DFT results

aluminum nitride, yttrium-for-aluminum substitution neighboring a vacant nitrogen site, -1 charge state, spin-1, near-Cs symmetry / HSE06 (remark: the ground state is unsure) / spin population summed over all Al atoms: 1.03 electrons / spin population summed over all N atoms: 0.48 electrons / spin population summed over all Y atoms: 0.49 electrons
alpha-Al2O3 (R-3c), C on Al's site next to Zr on Al's site, charge +1, spin 1/2, about C3 symmetry / PBEsol on HSE06 geometries (remark: this charge is never the stable one) / spin population summed over all Al atoms: 0.05 electrons / spin population summed over all C atoms: 0.62 electrons / spin population summed over all O atoms: 0.32 electrons / spin population summed over all Zr atoms: 0.01 electrons